First-principles data

formula & space group & system & functional & surface energy [J/m2] \\
\hline
Ta$_{6}$RhPt$_{5}$ (0 0 1) surface & Immm, No. 71 & thickness t = 5.9 Å & PET-OMat-S (machine-learned potential) & 2.42 \\